[DFT (LDA)] tetragonal Mg2CdHg2Te5 (I-4m2, tetragonal): calculated smallest direct gap = 0.516 eV
[r2SCAN+D4] tetragonal Cu2AlGaS4 (I-4, tetragonal), (001) biaxial strain, ε = -3%: calculated energy band gap = 1.9 eV
[DFT-PBEsol] tetragonal Y3InN4 (I4/mmm, tetragonal): ΔE_f = -1.3 eV per atom
[DFT-PBE] monoclinic IrPt3Ge2Si2 (Pm, monoclinic), (001)-plane biaxial strain: +3%, cell clamped out of plane: average DOS within approximately ±0.2 eV of the Fermi level = 0.319 states/eV per atom, E_strain = 31.40 meV per atom, mean biaxial stress (tension positive) = 9.857 GPa
[SevenNet-0 (machine-learned potential)] monoclinic W2VN3 (C2/m, monoclinic) (remark: doubtful: it relaxed to a cell whose proportions differ from the given one's by over 8%): ΔE_f = -0.4 eV per atom
[DFT-r2SCAN] trigonal LaCrTeO6 (P-31c, trigonal), +0.75% strain applied along the [11-20] axis: calculated energy band gap = 2.5 eV
[DFT (LDA)] hexagonal MoReS4 (P-6m2, hexagonal), P = 1 GPa: average DOS within approximately ±0.2 eV of the Fermi level = 0.532 states/eV per atom
[DFT-PBEsol] orthorhombic BaCaZr2O6 (Amm2, orthorhombic): V/N = 14 Å^3/atom
[PBE+D3] cubic ZnAlC (F-43m, cubic): lowest optical phonon frequency at Γ (imaginary shown as negative) = 162.2 cm^-1
[DFT-PBE] rhombohedral Au4C2Ge (R3m, rhombohedral), P = 3 GPa: cell length a = 3.210 angstrom, unit cell dimension c = 37.49 angstrom, theoretical density = 13.17 g/cm³, mean nearest-neighbour (NN) spacing = 2.279 angstrom, avg. 1NN shell distance (Au site) = 2.259 angstrom
[DFT-PBEsol] tetragonal Sr2BiTaO6 (I4/m, tetragonal): calculated energy band gap = 2.6 eV
[DFT-PBEsol] trigonal Ba3SrTa2O9 (P-3m1, trigonal), (0001) biaxial strain, ε = -4.5%: hole conductivity effective mass (directional harmonic mean) = 1.200 m_0
[WC] tetragonal MgPd2Sn2 (P4/nmm, tetragonal), lattice fixed to that of EuPd2Sn2 (remark: doubtful): average DOS within approximately ±0.2 eV of the Fermi level = 0.422 states/eV per atom
[MS2] orthorhombic MoIrSiGe (Pmm2, orthorhombic): average DOS within approximately ±0.4 eV of the Fermi level = 0.552 states/eV per atom
[GFN1-xTB (tight binding)] monoclinic GaAl2PAs2 (Cm, monoclinic): K_0 = 65 GPa
[PET-OMat-S (machine-learned potential)] orthorhombic VW2MoSi8 (Cmmm, orthorhombic): lowest optical phonon frequency at Γ (imaginary shown as negative) = 106.3 cm^-1